LDA gives Lu₄Te₃SO₃ (space group C2, No. 5) (remark: doubtful: it includes the strain energy of another functional's geometry) an alloy formation enthalpy from the C2/m parent compounds Lu₄Te₃S₄ and Lu₄Te₃O₄ of 58.55 meV/atom.

PBEsol gives Lu₄Te₃S₂O₂ (space group C2, No. 5) (remark: doubtful: the cell and its end members may not have kept one structure) an alloy formation enthalpy from the C2/m parent compounds Lu₄Te₃S₄ and Lu₄Te₃O₄ of 127.7 meV/atom.